Simulation summary

r²SCAN predicts that a-SiOₓ, x = 1.5, with a single Ir interstitial (q = 0, ensemble mean over amorphous models, lowest-energy site in each) (remark: this method missed its lab check; the glass is a bond-switching model) has a shortest Ir–X distance (X = any atom) of 2.21 angstrom.

r²SCAN gives interstitial Ir in a bond-switching model of normal-density amorphous SiO₂ (q = +1, ensemble mean over amorphous models, lowest-energy site in each) (remark: this method missed its lab check; the glass is a bond-switching model) a shortest Ir–X distance (X = any atom) of 1.95 angstrom.

r²SCAN predicts that an extra Ir atom in amorphous Ta3N5 (charge -1, mean over cells' lowest sites) (remark: this method missed its lab check; a learned potential made the glass; charge or spin leaves the guest in some cells) has a shortest Ir–X distance (X = any atom) of 2.04 angstrom.

r²SCAN gives an extra Ir atom in organosilicate glass (SiCOH) with one methyl group to each Si (charge 0, mean over cells' lowest sites) (remark: this method missed its lab check; the glass is a bond-switching model) a shortest Ir–X distance (X = any atom) of 1.68 angstrom.

r²SCAN predicts that an extra Ir atom in phosphosilicate glass with one P to eight Si (q = +2, ensemble mean over amorphous models, lowest-energy site in each) (remark: this method missed its lab check; the glass is a bond-switching model) has a shortest Ir–X distance (X = any atom) of 2.00 angstrom.